DFT results

Q: What does r2SCAN give for a tetragonal VHfTaC3(100) slab [No. 107] (9.4 Å film)?
A: The mean distance to the closest neighbouring atom is 2.079 Å, the film thickness (nucleus to nucleus) is 7.993 Å and the shortest nearest-neighbor distance is 1.950 Å.

Task: estimate the r2SCAN result for an orthorhombic SrAgAl2Si(100) slab [No. 44] (6.3 Å film).
Answer: mean distance to the closest neighbouring atom 2.697 Å, film thickness (nucleus to nucleus) 4.508 Å and shortest nearest-neighbor distance 2.493 Å

Task: estimate the HSE06+D3 result for an isolated sheet of monoclinic TiSnSe4 [No. 13] (1 layer).
Answer: mean distance to the closest neighbouring atom 2.569 Å, thickness between the outermost atoms 3.082 Å, a 6.358 Å and b-axis length 7.473 Å

Task: estimate the r2SCAN+D3(BJ) result for a sheet of TaNiTe2 [Pmna] (1 layer).
Answer: mean distance to the closest neighbouring atom 2.557 Å, thickness between the outermost atoms 4.660 Å, a 6.214 Å and b-axis length 7.875 Å

Q: What does HSE06+D3 give for a sheet of RhTeBr [C2/m] (2 layers)?
A: The mean distance to the closest neighbouring atom is 2.584 Å, the thickness between the outermost atoms is 8.997 Å and the average interlayer distance d is 6.075 Å.

Task: estimate the PBEsol result for a (110) film of MgZrNi2 (about 9 Å thick, with In for the outermost Mg).
Answer: mean distance to the closest neighbouring atom 2.578 Å, thickness between the outermost atoms 6.790 Å and substituent–host nearest-neighbor distance in the film 2.702 Å

Q: What does r2SCAN give for a tetragonal Zr2NbAg(110) slab [No. 123] (7.2 Å film)?
A: The mean distance to the closest neighbouring atom is 2.878 Å, the film thickness (nucleus to nucleus) is 4.777 Å and the shortest nearest-neighbor distance is 2.828 Å.

Task: estimate the PBEsol result for the (100) surface of BaVN3 [Cmcm] (6.4 Å film).
Answer: mean distance to the closest neighbouring atom 1.770 Å, film thickness (nucleus to nucleus) 5.129 Å and shortest nearest-neighbor distance 1.214 Å

Task: estimate the HSE06+D3 result for an isolated sheet of monoclinic RhPoBr [No. 12] (3 layers).
Answer: mean distance to the closest neighbouring atom 2.632 Å, thickness between the outermost atoms 14.96 Å and average interlayer distance d 6.027 Å

Q: What does r2SCAN give for an orthorhombic Cs2NiPo2(010) slab [No. 71] (8.4 Å film)?
A: The mean distance to the closest neighbouring atom is 3.048 Å, the film thickness (nucleus to nucleus) is 7.210 Å and the shortest nearest-neighbor distance is 2.646 Å.

Q: What does PBEsol give for a (001) slab of Au4Ag3In2 (about 8 Å thick (on the ordered crystal's own axes), with Cu for the outermost Ag)?
A: The mean distance to the closest neighbouring atom is 2.558 Å, the thickness between the outermost atoms is 6.066 Å and the substituent–host nearest-neighbor distance in the film is 2.510 Å.

Q: What does r2SCAN give for an orthorhombic ZrGe3(001) slab [No. 63] (5.7 Å film)?
A: The mean distance to the closest neighbouring atom is 2.563 Å, the film thickness (nucleus to nucleus) is 4.146 Å and the shortest nearest-neighbor distance is 2.456 Å.

Q: What does r2SCAN+D3(BJ) give for a sheet of Ta2WS5Se [Cm] (1 layer)?
A: The mean distance to the closest neighbouring atom is 2.440 Å, the thickness between the outermost atoms is 3.263 Å, the a is 5.728 Å and the b-axis length is 9.895 Å.

Task: estimate the PBEsol result for a (100) slab of HfWSi (about 10 Å thick, with Ti for the outermost Hf).
Answer: mean distance to the closest neighbouring atom 2.541 Å, thickness between the outermost atoms 8.916 Å and substituent–host nearest-neighbor distance in the film 2.519 Å

Q: What does r2SCAN give for a cubic Rh3Ga(111) slab [No. 221] (6.6 Å film)?
A: The mean distance to the closest neighbouring atom is 2.633 Å, the film thickness (nucleus to nucleus) is 4.410 Å and the shortest nearest-neighbor distance is 2.617 Å.

Q: What does r2SCAN give for the (0001) surface of Rh7Ni2 [P-31m] (12.8 Å film)?
A: The mean distance to the closest neighbouring atom is 2.585 Å, the film thickness (nucleus to nucleus) is 10.62 Å and the shortest nearest-neighbor distance is 2.562 Å.